formula & space group & case & method & remark & result \\
\hline
Y$_3$Pd$_3$Ag$_2$ & No. 193 & - & MGGAC & - & density of states within about 0.4 eV of the Fermi energy 0.600 states/eV per atom \\
(11$\bar{2}$0) MgTlO$_6$I surface & No. 149 & 5.2-Å-thick slab & SevenNet-0 (machine-learned potential) & - & surface energy σ 0.80 J/m^2 \\
Sr$_2$Bi$_3$ & No. 52 & neutral missing Sr atom (V$_{Sr}$) (site 2 of 2), 40-atom simulation cell & DFT (r2SCAN) & doubtful & density of states within about 0.4 eV of the Fermi energy 0.333 states/eV per atom \\
(110) Y$_3$Te$_2$Se surface & No. 139 & 11.8-Å-thick slab & PET-MAD-S 1.6 (machine-learned potential) & - & surface energy σ 0.32 J/m^2 \\